First-principles data

compound; space group; theory; remark; enthalpy of mixing ΔH_mix from the Imma end members CaPbSn₂Te₄ and CaPbSn₂S₄ [meV per atom]
CaPbSn₂Te₃S; #12; r²SCAN; doubtful: the cell and its end members may not have kept one structure; 63.30